Simulation summary

We ran LDA on PBEsol geometries on randomly placed S atoms on N sites in ZrN (space group Fm-3m) (2.9 per 100 lattice sites, or 6% of the N sites) and found that its density of states at the Fermi level is 0.33 states/(eV atom).